When the (001) Pd2AlTe surface (P4/nmm) is calculated with the study of adsorption in BEEF-vdW (on RPBE's structures), the BEEF-vdW ensemble uncertainty in the F adsorption energy is 0.27 eV.